Calculated properties

Within rev-vdW-DF2, atomic oxygen incorporated interstitially just below the Al-terminated (001) facet of θ-CuAl2 (O coverage 5.5 atoms/nm² (4 per cell), most weakly bound atom at its most stable site 2.15–5 Å below the surface, the rest staying adsorbed) (remark: this method missed its lab check on pure metals) is found to have an energy relative to adsorbed O of 1.01 eV.
subsurface oxygen occupying an interstitial position in Si-terminated IrSi(011) (b < a < c setting, least strongly bound O of an adlayer of 10.2 nm⁻² (8/cell), others kept on the surface, lowest-energy site at 2.15 to 4.3 Å depth) was studied in BEEF-vdW on rescaled rev-vdW-DF2 geometries (remark: the same calculation in rev-vdW-DF2 missed its lab check on pure metals; the layer reconstructs the surface, and other reconstructions may be lower), where its energy relative to adsorbed O equals 3.13 eV.
subsurface interstitial O under the Ru/Si-terminated CsCl-type RuSi(110) surface (the most weakly bound atom of an adsorbed layer of 9.6 O atoms/nm² (7 per cell), with the others left on the surface, most stable site 2.15 to 4.3 Å deep) was studied in RPBE on rescaled rev-vdW-DF2 geometries (remark: the same calculation in rev-vdW-DF2 missed its lab check on pure metals; the layer reconstructs the surface, and other reconstructions may be lower; a whole plane shifted sideways, so it may depend on the slab's size; reference state: metastable, as a structure with another adatom moved lies lower), where its energy relative to adsorbed O equals 2.91 eV.
subsurface O_i beneath Si/Ti-terminated Ti5Si3(0001) (weakest-bound of 5 O_ads per cell (10.4 nm⁻²) taken to its lowest-energy O_sub site ≤ 2.15 Å deep, the rest remaining O_ads) was studied in rev-vdW-DF2 (remark: this method missed its lab check on pure metals; reference state: metastable, as a structure with one of the layer's atoms under the surface lies lower), where its energy relative to adsorbed O equals -1.88 eV.
subsurface interstitial O under the Si-terminated PtSi(011) surface (axes b < a < c, 1.3 O atoms/nm², most stable site 2.37 to 4.73 Å deep) was studied in rev-vdW-DF2 (remark: this method missed its lab check on pure metals; reference state: metastable, as a structure with a displaced host atom lies lower), where its energy relative to adsorbed O equals 2.01 eV.
subsurface interstitial O under the stepped Ir(211) surface (the most weakly bound atom of an adsorbed layer of 15.1 O atoms/nm² (11 per cell), with the others left on the surface, most stable site 2.15 to 4.3 Å deep) was studied in BEEF-vdW on rescaled rev-vdW-DF2 geometries (remark: the same calculation in rev-vdW-DF2 missed its lab check on pure metals), where its energy relative to adsorbed O equals 2.03 eV.
subsurface O_i beneath Ni/Si-terminated NiSi(010) (axes b < a < c, weakest-bound atom of a 10.4 O atoms/nm² adlayer (6 per cell), rest left on the surface, most stable site within 2.15 Å below the surface) was studied in rev-vdW-DF2 (remark: this method missed its lab check on pure metals; a whole plane shifted sideways, so it may depend on the slab's size; metastable, as a structure with another adatom moved lies lower), where its energy relative to adsorbed O equals 1.35 eV.
Within r2SCAN+rVV10 on rescaled rev-vdW-DF2 geometries, subsurface oxygen occupying an interstitial position in Al-terminated RuAl(100) (weakest-bound of 7 O_ads per cell (9.8 nm⁻²) taken to its lowest-energy O_sub site ≤ 2.15 Å deep, the rest remaining O_ads) (remark: the same calculation in rev-vdW-DF2 missed its lab check on pure metals; the layer reconstructs the surface, and other reconstructions may be lower; metastable, as a structure with a displaced host atom lies lower) is found to have an energy relative to adsorbed O of 1.06 eV.